Simulation summary

r2SCAN+D3(BJ)-ATM predicts that MgBe2ZnSe4 in P-42m has a mean electronic relative permittivity of 5.451, a long-wavelength refractive index (mean over directions) of 2.335 and a birefringence (extraordinary less ordinary index) of 0.023.